Calculated properties

1. SnGaAgSe$_4$ (I$\bar{4}$, tetragonal): HSE06+D3 volume 25.7 Å³/atom
2. RuEr3C4(001) slab (Immm): r²SCAN surface energy 1.72 J/m2